Simulation summary

Compound & Case & Functional & Remark & Core-level Al 2p3/2 binding-energy shift (relative to the substrate's own line) [eV] \\
\hline
amorphous Al2O3 with 7.2 F atoms/nm² & Al atom (bonded to O and 2 C, and to F of the surface) of intact adsorbed AlMe2(OiPr), adsorbate coverage of 0.90 per nm² & PBEsol ΔSCF on r2SCAN+rVV10 geometries & its lab check passed, but had no case like this; one small patch, and a learned potential made the glass; the surface is metastable, as it has a lower form; a bond of the surface opens & -1.21 \\